Simulation summary

Crystal	Symmetry	System	Method	Remark	Result
Sc₅GaTe₄	I4/m, #87	-	PET-OMat-S (machine-learned potential)	without LO-TO splitting	highest phonon wavenumber at q = 0 (without LO–TO splitting) 224 cm⁻¹
Hf₅TaVC₃	P3m1, #156	-	GGA-PBEsol	-	magnetic moment 0.1 μB/atom
Cd₅SSeTe₃	Cm, #8	-	PET-OMat-S (machine-learned potential)	-	G_H 14.24 GPa; aggregate Young's modulus Y (VRH) 38.08 GPa; ν_H 0.337; aggregate compressional wave velocity V_P 3.288 km s⁻¹; polycrystalline transverse sound velocity 1.631 km s⁻¹; Debye temperature (elastic) 170.3 K
K2TaNbO6	Cm	-	HSE	doubtful	hole effective mass (harmonic mean over directions) 1.633 m0
Mn₂CoSi	F4̄3m, #216	in the unit cell of Mn₂CoZn	r²SCAN	-	mean NN distance 2.558 Å; Si-site bond length averaged over the 8 nearest neighbours 2.558 Å
VZnBi	I4/mmm	-	PET-MAD-S 1.6 (machine-learned potential)	-	second-order elastic constant C44 45.13 GPa; ν_H 0.273; aggregate compressional wave velocity V_P 3.971 km s⁻¹; polycrystalline transverse sound velocity 2.220 km s⁻¹; Debye temperature (elastic) 274.7 K
PS3F	Pc	-	GLLB-SC	-	computed band gap 3.9 eV
Zr₃Pt₄Sb₄	I4̄2m, #121	-	GGA-PBEsol	-	bulk modulus 126 GPa